Q: What does CCSD(T)//ωB97X-D3(BJ) give for the gas-phase dissociative ionization e⁻ + MgH(NEt2) → Mg(NEt2)⁺ (rearranged) + H + 2 e⁻ (remark: not checked against measurements)?
A: The thermodynamic threshold energy at 0 K is 9.57 eV.

Q: What does B2GP-PLYP-D3(BJ)//ωB97X-D3(BJ) give for the gas-phase dissociative ionization e⁻ + CrO2Et2 → Cr(O)Et2 + O⁺ + 2 e⁻ (remark: not checked against measurements; the double hybrid and the other functionals disagree; spin-contaminated)?
A: The thermodynamic threshold energy at 0 K is 20.26 eV.

Task: estimate the CCSD(T)//ωB97X-D3(BJ) result for the gas-phase dissociative electron attachment e⁻ + AlMe(NiPr2) → Al(NiPr2) + CH3⁻ (remark: not checked against measurements).
Answer: thermodynamic threshold energy at 0 K 1.56 eV

Task: estimate the B2GP-PLYP-D3(BJ)//ωB97X-D3(BJ) result for the gas-phase dissociative electron attachment e⁻ + ZrH(iPr)3 → ZrH(iPr)2 + iPr⁻ (remark: not checked against measurements).
Answer: thermodynamic threshold energy at 0 K 3.16 eV

Q: What does r2SCAN-D4//ωB97X-D3(BJ) give for the gas-phase dissociative electron attachment e⁻ + WCl4(OiPr)2 → WCl4(OiPr) + OiPr⁻ (remark: not checked against measurements)?
A: The thermodynamic threshold energy at 0 K is 1.50 eV.

Task: estimate the PBE0-D3(BJ)//ωB97X-D3(BJ) result for the gas-phase dissociative ionization e⁻ + TaCl2(NMe2) → TaCl2 + NMe2⁺ (rearranged) + 2 e⁻ (remark: not checked against measurements; a ground state's spin is unsure).
Answer: thermodynamic threshold energy at 0 K 9.77 eV

Task: estimate the B2GP-PLYP-D3(BJ)//ωB97X-D3(BJ) result for the gas-phase ion-pair formation e⁻ + MgCp(iPr) → Mg(iPr)⁺ + Cp⁻ + e⁻ (remark: not checked against measurements).
Answer: thermodynamic threshold energy at 0 K 8.00 eV

Q: What does r2SCAN-D4//ωB97X-D3(BJ) give for the gas-phase dissociative electron attachment e⁻ + SbCl3(NHMe2) → SbCl2(NHMe2) + Cl⁻ (remark: not checked against measurements)?
A: The thermodynamic threshold energy at 0 K is -0.06 eV.

Q: What does CCSD(T)//ωB97X-D3(BJ) give for the gas-phase dissociative electron attachment e⁻ + AlMe2(CH2Ph) → AlMe2⁻ + CH2Ph (remark: not checked against measurements)?
A: The thermodynamic threshold energy at 0 K is 2.11 eV.

Q: What does ωB97M-V//ωB97X-D3(BJ) give for the gas-phase dissociative electron attachment e⁻ + Pd(MeCp)(allyl) → Pd(MeCp) + allyl⁻ (remark: not checked against measurements)?
A: The thermodynamic threshold energy at 0 K is 2.33 eV.

Q: What does PBE0-D3(BJ)//ωB97X-D3(BJ) give for dissociative electron ionisation of an isolated MoF5(NiPr2) molecule giving neutral MoF4(NiPr2), F⁺ and 2 outgoing electrons (remark: not checked against measurements)?
A: The thermodynamic threshold energy at 0 K is 20.65 eV.

Task: estimate the B2GP-PLYP-D3(BJ)//ωB97X-D3(BJ) result for the gas-phase dissociative ionization e⁻ + P(NHMe)3 → P(NHMe)2 + NHMe⁺ (rearranged) + 2 e⁻ (remark: not checked against measurements).
Answer: thermodynamic threshold energy at 0 K 9.17 eV

Task: estimate the CCSD(T)//ωB97X-D3(BJ) result for the gas-phase dissociative electron attachment e⁻ + Zr(NMe2)(OH)3 → Zr(NMe2)(OH)2 + OH⁻ (remark: not checked against measurements).
Answer: thermodynamic threshold energy at 0 K 3.58 eV

Task: estimate the CCSD(T)//ωB97X-D3(BJ) result for the gas-phase dissociative electron attachment e⁻ + FeCp(NH2) → Fe(NH2)⁻ + Cp (remark: not checked against measurements).
Answer: thermodynamic threshold energy at 0 K 2.85 eV

Q: What does B2GP-PLYP-D3(BJ)//ωB97X-D3(BJ) give for the gas-phase dissociative ionization e⁻ + Pt(CO)2(NMe3) → Pt(CO)2⁺ + NMe3 + 2 e⁻ (remark: not checked against measurements)?
A: The thermodynamic threshold energy at 0 K is 9.94 eV.

Q: What does B2GP-PLYP-D3(BJ)//ωB97X-D3(BJ) give for the gas-phase dissociative ionization e⁻ + SbCl3(NMe3) → SbCl2(NMe3)⁺ + Cl + 2 e⁻ (remark: not checked against measurements)?
A: The thermodynamic threshold energy at 0 K is 9.40 eV.

Q: What does r2SCAN-D4//ωB97X-D3(BJ) give for the gas-phase dissociative electron attachment e⁻ + As(NH2)(NHtBu)2 → As(NH2)(NHtBu) + NHtBu⁻ (remark: not checked against measurements)?
A: The thermodynamic threshold energy at 0 K is 1.88 eV.

Q: What does r2SCAN-D4//ωB97X-D3(BJ) give for the gas-phase dissociative ionization e⁻ + CoCp(py) → Co(py)⁺ + Cp + 2 e⁻ (py: pyridine) (remark: not checked against measurements)?
A: The thermodynamic threshold energy at 0 K is 9.50 eV.

Q: What does r2SCAN-D4//ωB97X-D3(BJ) give for the gas-phase reaction e + SnH3(NiPr2) → NiPr2⁺ + SnH3⁻ + e (ion-pair formation, rearranged cation) (remark: not checked against measurements)?
A: The thermodynamic threshold energy at 0 K is 5.09 eV.

Q: What does r2SCAN-D4//ωB97X-D3(BJ) give for the gas-phase dissociative electron attachment e⁻ + BMe2(SiMe3) → BMe(SiMe3) + CH3⁻ (remark: not checked against measurements)?
A: The thermodynamic threshold energy at 0 K is 4.04 eV.

Task: estimate the B2GP-PLYP-D3(BJ)//ωB97X-D3(BJ) result for the dissociative attachment process e + YCl2(NiPr2) → Cl⁻ + YCl(NiPr2) in the gas phase (remark: not checked against measurements).
Answer: thermodynamic threshold energy at 0 K 1.98 eV

Q: What does CCSD(T)//ωB97X-D3(BJ) give for the gas-phase dissociative ionization e⁻ + Mo(NMe2)2 → Mo(NMe2) + NMe2⁺ (rearranged) + 2 e⁻ (remark: not checked against measurements)?
A: The thermodynamic threshold energy at 0 K is 9.09 eV.

Q: What does B2GP-PLYP-D3(BJ)//ωB97X-D3(BJ) give for the gas-phase dissociative ionization e⁻ + HfCl3(NMe2) → HfCl3 + NMe2⁺ (rearranged) + 2 e⁻ (remark: not checked against measurements)?
A: The thermodynamic threshold energy at 0 K is 10.06 eV.

Task: estimate the B2GP-PLYP-D3(BJ)//ωB97X-D3(BJ) result for the production of NiPr2⁻ plus AsH2 by dissociative attachment of a free electron to vapor-phase AsH2(NiPr2) (remark: not checked against measurements).
Answer: thermodynamic threshold energy at 0 K 1.45 eV